First-principles data

At the r²SCAN+rVV10 level, monoclinic (P21/c) Hf0.5Zr0.5O2 with Er on 6.25% of the cation sites and compensating vacancies on 1.56% of the O sites (stress-free, one quasi-random Hf15Zr15Er2O63 cell) shows a monoclinic angle of 99.2 degrees and a volume per cation site of 35.09 Å³.

At the r²SCAN+rVV10 level, monoclinic (P21/c) ZrO2 with Gd on 12.5% of the cation sites and F on 6.25% of the anion sites (stress-free, one quasi-random Zr28Gd4O60F4 cell) shows a monoclinic angle of 99.1 degrees and a volume per cation site of 36.12 Å³.